DFT results

Cu2Ge (space group Fm-3m); LDA; bulk modulus 130 GPa
Ta4Mo2C3 (space group P3m1), keeping the Ta4Cr2C3 lattice; PET-OMat-S (machine-learned potential); bulk modulus 332 GPa
K4HClBr2 (space group P2/m); PET-OMAD-S (machine-learned potential); bulk modulus 14 GPa
CuNbO3 (space group P21/c); MACE-MPA-0+D3(BJ) (machine-learned potential); bulk modulus 158 GPa
La2Pd4Al3Si (space group P-4m2), keeping the La2Pd4Ga3Si lattice; PBEsol; bulk modulus 114 GPa
HgGa4P4Te (space group R3m); MACE-MPA-0 (machine-learned potential); bulk modulus 68 GPa
RhCo2Pt2Al5 (space group P4/mmm); HSE06 (remark: doubtful); bulk modulus 171 GPa
FeZnGe2O6 (space group R3); PET-OMat-S (machine-learned potential); bulk modulus 156 GPa